We ran r²SCAN on AgCu<sub>3</sub>Ca<sub>4</sub> (No. 25) and found that its shear modulus is 19.1 GPa, its Young's modulus is 49.4 GPa, its Poisson ratio is 0.29, its density is 3.89 g/cm³, its hydrostatic bulk modulus is 39.5 GPa and its universal anisotropy index is 0.31. We ran r2SCAN+rVV10 on Bi<sub>3</sub>Sr<sub>5</sub>F (No. 140) and found that its shear modulus is 23.1 GPa, its Young's modulus is 56.7 GPa, its Poisson ratio is 0.22, its density is 5.94 g/cm³, its hydrostatic bulk modulus is 34.4 GPa and its universal anisotropy index is 0.21. When Ba2Pd6SbAs (R-3m) is calculated with r²SCAN, the shear modulus is 22.5 GPa, the Young's modulus is 62.0 GPa, the Poisson ratio is 0.38, the density is 8.02 g/cm³, the hydrostatic bulk modulus is 85.2 GPa and the universal anisotropy index is 1.2. We ran r2SCAN+rVV10 on C12H12N4 (P21/c) and found that its shear modulus is 5.2 GPa, its Young's modulus is 13.8 GPa, its Poisson ratio is 0.33, its density is 1.48 g/cm³, its hydrostatic bulk modulus is 13.5 GPa and its universal anisotropy index is 3.1.